Computed values

Crystal & Case & Method & Remark & Voronoi spin population of the atom [electrons] \\
\hline
rutile (TiO$_{2}$) & oxygen-site vacancy, charge +1, spin 1/2, about Cs symmetry, nucleus: Ti with 6 O at 1.87 to 2.02 Å, 2.82 Å from the atom with the most spin & r2SCAN on HSE06 geometries & the defect's images may have set the spin's place; its structure isn't quite that of the measured centre & 0.144 \\
beta-Si$_{3}$N$_{4}$ & phosphorus-on-nitrogen substitution, charge +1, spin 1/2, on the N site with 3 Si at a mean 1.73 Å, about C3h symmetry, nucleus: Si with 4 N at 1.73 to 1.76 Å, 3.38 Å from the atom with the most spin, mean of 6 alike & hybrid DFT (HSE06) & this charge is never the stable one & 0.000 \\